Calculated properties

GGA-PBEsol gives mercury aluminum selenide (HgAlSe) [P-6m2] a volume of 26.5 Å³/atom.

r²SCAN predicts that CdPb2HgSTe3 [Pm] (remark: doubtful: the cell and its end members may not have kept one structure) has an energy of mixing from Cd3HgSTe3 and Pb3HgSTe3 in the Pm structure of 27.23 meV/atom.

r2SCANh gives niobium iridium germanide (NbIrGe) [F-43m] (in the unit cell of NbIrSn) a calculated smallest direct gap of 2.036 eV.

GFN1-xTB (tight binding) gives Si3C [Imm2] a lowest optical phonon at the zone centre (negative if imaginary) of 85.69 cm⁻¹.

r²SCAN predicts that Ba3SSe2 [Immm] has a formation energy of -2.40 eV/atom.

GGA-PBEsol predicts that CuMg2AlTe4 [I-42m] has a hole mass (harmonic mean over directions) of 0.433 m_e, a shear modulus (Hill average) of 16.17 GPa, a Young's modulus (Hill average) of 43.33 GPa, an elastic constant C11 of 57.79 GPa, an elastic constant C12 of 38.19 GPa and an elastic constant C13 of 37.92 GPa.

r²SCAN gives rubidium sodium magnesium fluoride (Rb2NaMgF6) [Fm-3m] a lattice constant a of 8.457 Å, a density of 3.648 g/cm³ and a mean distance to the nearest neighbour of 2.205 Å.

SOGGA predicts that Hf2OS [P6_3/mmc] has a formation energy of -1.88 eV/atom.

r2SCAN+rVV10 gives Ti3Te5Se [R3] (remark: without LO-TO splitting) a highest zone-center phonon frequency of 275 cm-1.

r2SCAN+rVV10 gives AlScGe2O7 [C2] a volume of 11.2 Å³/atom.

r2SCAN+SOC predicts that NbSiP [P4/nmm] has a density of states within about 0.2 eV of the Fermi level of 0.224 states/eV per atom.

GGA-PBEsol gives lanthanum copper phosphide (LaCuP) [P6_3/mmc] a lowest optical phonon at the zone centre (negative if imaginary) of 107.2 cm⁻¹, a resistivity from phonons at 300 K (in the basal plane) of 41.27 μΩ cm, a resistivity from phonons at 300 K (along c) of 90.22 μΩ cm, an electron-phonon coupling constant λ of 0.459 and an electrons' mean free path at 300 K of 3.016 nm.